{"compound": "tetragonal TiO₂", "space_group": "#136", "system": "(101) cleavage, rutile-type structure, cut between atomic planes 0.97 Å apart, with O outermost on both sides, reconstructed in a cell of 5.46 × 9.19 Å", "method": "r²SCAN+rVV10 on r²SCAN geometries", "remark": "not checked against measurements; may depend on the slab's thickness", "relaxed work of separation W_sep for the lowest-energy structure found with r2SCAN (both surfaces combined) [J/m²]": 2.09}
{"compound": "clean wurtzite ZnO(101̄0)", "system": "ordered monolayer of the carboxylic acid C12H24O3 (R-COOH → RCOO* + H*, R = 11-hydroxyundecyl, H* on a surface anion), 2.98 molecules/nm², 1 per cell", "method": "rev-vdW-DF2", "remark": "this kind of calculation missed its lab check", "adlayer thickness from the outermost atom of the uncoated surface to that of the adsorbates, disregarding hydrogen [Å]": 9.6}
{"compound": "W substituting for Cu at the coincidence interface of Al-terminated θ-CuAl2(001) with N-terminated WC-type TaN(0001)", "system": "one solute atom per 1.08 nm², matched at 3:15 surface cells, rotated by 15°, TaN strained by 0.1% and -3.7%", "method": "PBEsol", "remark": "the same calculation in r2SCAN missed its lab check; an idealized interface, with no sites tried inside the TaN; the fracture surfaces are metastable; a lower, rearranged form isn't counted; may depend strongly on the coverage; the conductor would break within itself first", "effect of solute on work of separation, per solute atom, Rice-Wang (positive = cohesion-enhancing, negative = embrittling), CuAl₂-side fracture surface carrying the solute [eV]": -0.26}
{"compound": "cubic C", "space_group": "#227", "system": "Mg_C-Cᵢ pair, charge -2, C1 but nearly Cs symmetry, local vibrational mode: the 2nd highest of 2 found about its light atoms, mostly of atoms other than the defect's C", "method": "RPBE at r²SCAN's lattice", "remark": "the defect has a further local mode, which wasn't calculated", "harmonic wavenumber [1/cm]": 1448}
{"compound": "CH₃CH₂OH(ads) → CH₃CHOH(ads) + H(ads) on acetylacetonate-covered Mo(110) (2.3 ligands/nm²)", "system": "1.75 nm² cell, acac: acetylacetonate", "method": "RPBE//rev-vdW-DF2", "remark": "not checked against measurements; the layer has a lower arrangement that the search missed", "ΔE_rxn (species adsorbed separately) [eV]": 0.48}
{"compound": "clean m-HfO₂(1̄11)", "system": "ligand transfer O* + TaF5 → O-TaF4* + F*, which hands F to a top Hf atom (originally bonded to 6 O), simulation cell with a 1.31 nm² cross-section parallel to the surface", "method": "HSE06-D3(BJ)//r²SCAN+rVV10", "remark": "not checked against measurements; the ligand ends on another atom", "reaction energy from the separated reactants to the product, at the best site found [eV]": -3.68}
{"compound": "Ge", "system": "Hᵢ, at the measured lattice, charge 0, spin 1/2, about D3d symmetry", "method": "PBEsol on HSE06 geometries", "remark": "this charge is never the stable one; probably depends on the cell's size", "total spin population on the Ge atoms [electrons]": 0.97, "total spin population on the H atoms [electrons]": 0.03}
{"compound": "reaction Ti(N(CH3)2)* + H* → Ti* + HN(CH3)2* on Si/Ti-terminated Ti5Si3(0001)", "method": "rev-vdW-DF2", "remark": "this method missed its lab check; the program warned about an electronic state; the saddle is only one stage's, and another may be higher; DFT didn't follow the whole path", "reaction barrier referenced to the separately adsorbed reactants [eV]": 1.98}
{"compound": "single Ir adatom at a square-microfacet (A-type) step on the Os(0001) surface", "method": "transition-state theory on PBEsol with r²SCAN+rVV10's prefactor", "remark": "the same calculation in r2SCAN+rVV10 missed its lab check on barriers", "terrace site-to-site jump frequency per path at 25 °C [s⁻¹]": 0.10, "terrace site-to-site jump frequency per path at 100 °C [s⁻¹]": 51, "terrace site-to-site jump frequency per path at 250 °C [s⁻¹]": 63000, "terrace site-to-site jump frequency per path at 400 °C [s⁻¹]": 3.3e+06}
{"compound": "initially clean Al(111) surface with Cl at a coverage of 3.6 × 10¹⁴ cm⁻²", "system": "recoil ejection of AlCl from the surface, kick along the outward normal to the group fragment of 1 Al and 1 Cl as a whole with ligands that it shared with its neighbours, which has 8 Al-Al and 1 Cl-Al bonds to the surface and whose Al lies 3.55 Å below the highest atom, 0.83 nm² cell at 0 K", "method": "r²SCAN", "remark": "this method missed its lab check on differences between elements' cohesive energies", "frozen-atom removal energy (to take neutral fragment of 1 Al and 1 Cl far away with every atom frozen) [eV]": 3.60}
{"compound": "MgO", "space_group": "Fm-3m", "system": "Hg on Mg's site, net spin 1 μB at charge -1 and 0 μB at charge -2", "method": "DD-r²SCAN + one-dimensional multiphonon theory with HSE06 coupling", "remark": "such values missed their lab check badly, and real capture can be far faster", "direct MPE electron capture cross section at 300 K (initial charge -1) [cm²]": 1.2e-15}
{"compound": "reaction Hf(CH3NCH2)(N(CH3)2)2(Cp)* → Hf(N(CH3)2)2(Cp)* + CH3NCH2* on Si-terminated HfSi(210) (axes b < c < a)", "method": "rev-vdW-DF2", "remark": "this method missed its lab check; no saddle was found on the path", "Ea along the proposed path (from the adsorbed reactant) [eV]": 0.30}
{"compound": "elementary step (CH₃)₃CNH₂* → CH₃C(CH₂)(CH₃)NH₂* + H* on CO-covered Ir(111) with 7.8 preadsorbed CO per nm²", "system": "1.03 nm² of surface per periodic cell", "method": "harmonic transition-state theory on RPBE//rev-vdW-DF2", "remark": "the layer rearranges into a higher form than its reference, and a lower one may exist; may be too fast, as any rise to the separated fragments isn't counted; the reactant is unbound in this method, so this means little", "log10(kf/s⁻¹) at 200 °C": -2.5, "log10(kf/s⁻¹) at 300 °C": 0.1, "log10(kf/s⁻¹) at 400 °C": 2.0}
{"compound": "trigonal Ta₂C", "space_group": "#164", "system": "Ir dissolved, chemical-potential range limited by precipitation of the pure elements or by vacancies forming spontaneously, without other compounds as competing phases", "method": "RPBE on r²SCAN geometries", "remark": "not checked against measurements", "equilibrium activation energy for diffusion by the interstitial mechanism, relative to its most stable site (Ta-rich limit) [eV]": 6.73, "equilibrium activation energy for diffusion by the interstitial mechanism, relative to its most stable site (C-rich limit) [eV]": 7.72}
{"compound": "elementary step RuO₄* → RuO₃* + O* on CO-covered Ru(0001) with 5.9 preadsorbed CO per nm²", "system": "1.02 nm² of surface per periodic cell", "method": "harmonic transition-state theory on optB88-vdW//rev-vdW-DF2", "remark": "the same calculation in rev-vdW-DF2 missed its lab check on clean surfaces' barriers; may be too fast, as any rise to the separated fragments isn't counted", "log10 γ (reaction probability per gas-phase collision with the surface, no blocking by the layer, 300 °C)": 0.0}
{"compound": "borosilicate glass with four B to 15 Si (modelled as Si30B8O72)", "system": "one NH3 molecule", "method": "PBE0-D3(BJ) on r²SCAN+rVV10 geometries", "remark": "not checked against measurements; the glass is a bond-switching model", "dissolution energy at the most favourable site (referenced to the free gas, negative for binding, 5-cell median) [eV]": -1.06}
{"compound": "a-InGaO (In:Ga = 1:2)", "system": "Ga atom (bonded to 6 O; to 5 O without the defect; 2.99 Å from the defect) at an O vacancy (charge 0; the missing O was bonded to 1 In and 2 Ga; nearest metals Ga at 1.6 Å, In at 1.7 Å, Ga at 1.9 Å, Ga at 3.0 Å and Ga at 3.4 Å)", "method": "r²SCAN", "remark": "such values missed their lab check; a learned potential made the glass", "C_Q (e²qQ/h) of ⁷¹Ga [MHz]": 19.5, "ηQ": 0.28}
{"compound": "α-Al₂O₃", "system": "F_O-Ge_Al pair, charge +1, spin 1/2, about C1 symmetry, nucleus: O with 1 Ge at 1.88 Å and 3 Al at 1.89 to 2.05 Å, 1.88 Å from the atom with the most spin", "method": "PBEsol on HSE06 geometries", "remark": "this charge is never the stable one", "a_iso(¹⁷O) [MHz]": -11.2, "uniaxial hyperfine constant b of the oxygen-17 nucleus (A∥ = a + 2b) [MHz]": -3.76, "Voronoi spin population of the atom [electrons]": 0.020}
{"compound": "β-Si3N4", "space_group": "P63/m", "system": "Al on Si's site next to C on Si's site, net spin 2 μB at charge +1 and 1 μB at charge 0", "method": "HISS", "remark": "the same atoms are lower as another defect; a lower electronic state was found; such values missed their lab check", "vertical photoluminescence energy for electron capture at charge +1 [eV]": 5.13, "vertical absorption energy for exciting a valence band electron to the defect at charge +1 [eV]": 1.50}
{"compound": "cubic NiAl", "space_group": "#221", "system": "Si–O complex, with Si substituting for Al and O sitting off-center in the Ni vacancy,, isostructural with CsCl, 108 atomic sites per supercell", "method": "RPBE on rescaled r²SCAN geometries", "remark": "not checked against measurements; may include binding to the vacancy beside O", "binding energy of the lowest-energy configuration found (positive = attractive) [eV]": 0.057}
{"compound": "amorphous Al₂O₃ on an amorphous InGaZnO₄ substrate", "system": "O atom (bonded to 1 H at 1.00 Å, 1 Ga at 1.90 Å and 1 Zn at 1.95 Å; bonded to the added H; 1.5 Å into the amorphous InGaZnO4 from the interface) at an O vacancy with added 2 H (charge +2; 1.7 Å into the amorphous InGaZnO4 from the interface) in a stack", "method": "PBEsol ΔSCF on HSE06 geometries", "remark": "atoms' shifts narrowly missed their lab check; one small model of the interface", "O 1s CLS vs. mean BE inside defect-free a-InGaZnO₄ [eV]": 1.89, "initial-state (IS) core-level shift ΔEIS of O 1s, with the mean binding energy inside the defect-free amorphous InGaZnO₄ taken as zero [eV]": 1.00, "core-hole screening part of the oxygen 1s XPS peak shift from the mean position inside the defect-free amorphous InGaZnO₄ layer [eV]": 0.89}
{"compound": "In-Ga-Zn oxide (amorphous, 1:2:1 metal atomic ratio)", "system": "Ga atom (bonded to 5 O; 3.73 Å from the defect) at an O vacancy with one H 3.9 Å away (charge -1; as H on metal; the missing O was bonded to 1 In and 2 Ga; the metals nearest to the vacant site are In at 1.4 Å, Ga at 1.7 Å, Zn at 2.2 Å, Ga at 2.8 Å and Zn at 3.6 Å)", "method": "LAK on r²SCAN geometries", "remark": "such values missed their lab check; a learned potential made the glass; metals trap two of the electrons, and in HSE06 such forms are almost never as stable as charge +1", "C_Q (e²qQ/h) of ⁷¹Ga [MHz]": -16.7}
{"compound": "a-GaZnO (Ga:Zn = 1:5)", "system": "78 O atoms, quenched sample no. 6, free of defects", "method": "HSE06 on r²SCAN geometries", "remark": "such values missed their lab check; a learned potential made the glass", "mean absolute C_Q(¹⁷O) (all sites) [MHz]": 2.96, "mean abs(C_Q) of ¹⁷O (17 sites, O–metal CN = 3) [MHz]": 4.41, "mean abs(C_Q) of ¹⁷O (59 sites, O–metal CN = 4) [MHz]": 2.53}
{"compound": "orthorhombic IrSi", "space_group": "#62", "system": "Ar diffusing interstitially, argon kicking out lattice Si, top saddle of the [010] diffusion path, Ar next to 3 Ir and 4 Si, host Si pushed off their sites", "method": "r²SCAN", "net Bader charge of argon [e]": -0.11, "argon atomic volume V from Bader partitioning [Å^3]": 14.6}
{"compound": "amorphous Ga-Zn oxide (Ga:Zn = 5:1)", "system": "Ga atom (bonded to 5 O; 2.84 Å from the defect) at interstitial H (charge +1; as a hydroxyl; nearest metals Ga at 2.4 Å, Ga at 2.4 Å, Ga at 2.8 Å, Ga at 3.0 Å and Ga at 3.1 Å)", "method": "LAK on r²SCAN geometries", "remark": "such values missed their lab check; a learned potential made the glass", "C_Q (e²qQ/h) of ⁷¹Ga [MHz]": 21.5}
{"compound": "α-quartz SiO₂(101̄0) with 7.6 vicinal silanols per nm²", "system": "etch step (*O)Si(OH)3 + H2O(g) + H2O(g) → *OH + H2O(g) + Si(OH)4(g) (H2O breaking the last Si-O back bond, with a second H2O as the proton's relay; once the site has reacted with 2 H2O), computational cell spanning 1.31 nm² in the surface plane", "method": "HSE06-D3(BJ)//r²SCAN+rVV10 with a ωB97M-V cluster correction", "remark": "not checked against measurements; other bonds change too", "net energy change from isolated reactants to isolated products [eV]": 0.98, "energy change on forming the adsorbed products from the separated reactants [eV]": -0.76}
{"compound": "the aqueous cleavage of the Ti-N bond of Ti(OH)3-NHTi(OH)3 (a cluster model of the oxidised surface of a nitride of Ti) by water", "system": "3 further explicit waters, in pure water, hydrolysis", "method": "r²SCAN-D4/SMD//B3LYP-D4", "remark": "this method missed its lab check; the metal has fewer neighbors than in many solids, so may react far more easily than its film; the metal may hold too few waters; ωB97M-V's barriers on metals are below measured ones; forms with a further bridge, which can be much lower, were left out", "Gibbs free energy barrier at 25 °C (largest rise from the reactants or any preceding minimum) [kJ/mol]": 14.5, "log10 of the pseudo-first-order Eyring rate constant per bond in s⁻¹ at 25 °C in pure water": 10.3}
{"compound": "the aqueous cleavage of the Si-N bond of SiF3-NHSi(CH3)3 (a cluster model of SiCN) by HF2⁻", "system": "3 further explicit waters, etchant at 1 mol/L, an alternative to the lowest path found, associative path", "method": "ωB97M-V/C-PCM//B3LYP-D4", "remark": "this method missed its lab check; rough, as a constrained structure stands in for a saddle; ωB97M-V's Si-N barriers are far below those from measured etch rates", "Gibbs free energy barrier at 25 °C (largest rise from the reactants or any preceding minimum) [kJ/mol]": 41.6}
{"compound": "Al(CH₃)₂ on dmap-precovered (2.2 nm⁻²) Al-terminated θ-CuAl₂(001)", "system": "1.83 nm² cell, dmap: 1-dimethylamino-2-propoxide", "method": "RPBE//rev-vdW-DF2", "remark": "the same calculation in rev-vdW-DF2 missed its lab check on clean surfaces; the surface itself rearranges; the clean surface's cell may differ in width", "coverage-induced change in adsorption energy from the clean surface (positive if weaker) [eV]": 0.72}
{"compound": "uncharged aqueous species [WO(C₂O₄)(OH)(H₂O)₂]", "system": "distorted octahedral, doublet, ligand bound by 2 carboxyl O; ligand, in any protonation state: oxalate", "method": "B3LYP-D4/C-PCM with no outer waters", "shortest W–ligand bond distance among the carboxyl O donors [Å]": 2.027, "d_max(W–O_carboxyl) [Å]": 2.077, "bond distance between tungsten and the oxo oxygen [Å]": 1.711, "W–OOH distance [Å]": 1.941, "shortest W–Ow bond distance [Å]": 2.143, "longest W–O(H2O) bond [Å]": 2.333}
{"compound": "a free-standing (101) film of 6 cation layers cut from tetragonal (P42/nmc) HfO2", "system": "indexed on a 3.6 × 3.6 × 5.2 Å cell, bare, doped with 1 La for Hf and 1 interstitial H per 45 Å² cell, dopants in the second cation layer", "method": "r²SCAN+rVV10", "remark": "not checked against measurements; the doped film is only metastable", "mean change on doping in the bond vectors of cation layer 1, counted from the face near the dopants [Å]": 0.58, "mean change on doping in the bond vectors of cation layer 2, counted from the face near the dopants [Å]": 0.46, "mean change on doping in the bond vectors of cation layer 3, counted from the face near the dopants [Å]": 0.16, "mean change on doping in the bond vectors of cation layer 4, counted from the face near the dopants [Å]": 0.05, "mean change on doping in the bond vectors of cation layer 5, counted from the face near the dopants [Å]": 0.02, "mean change on doping in the bond vectors of cation layer 6, counted from the face near the dopants [Å]": 0.02}
{"compound": "In-Ga-Zn oxide (amorphous, 3:2:1 metal atomic ratio)", "system": "O atom (bonded to 2 In and 1 Ga; to 2 In and 2 Ga without the defect; 3.78 Å from the defect) at an O vacancy holding one H (charge -1; as H on metal; the missing O was bonded to 1 In, 2 Ga and 1 Zn; nearest metals Ga at 1.8 Å, Ga at 2.2 Å, In at 2.5 Å, Ga at 3.0 Å and Zn at 3.2 Å)", "method": "r²SCAN", "remark": "such values missed their lab check; a learned potential made the glass; it may ionize in a larger cell; metals trap two of the electrons, and in HSE06 such forms are almost never as stable as charge +1; includes a lasting rearrangement of the glass", "oxygen-17 quadrupolar coupling C_Q [MHz]": 4.76, "ηQ": 0.15}